Calculated properties

Within r2SCAN+rVV10, HF adsorption on fluorinated monoclinic ZrO2(001), bridging F coverage 7.5 nm⁻² (coverage 0.93 per nm², reacted: split into F (on Zr) and H (on O), 1 F-H bond opened) is found to have a d_min(F_ads-Zr_surf) of 1.93 angstrom and a d_min(H_ads-O_surf) of 0.97 angstrom.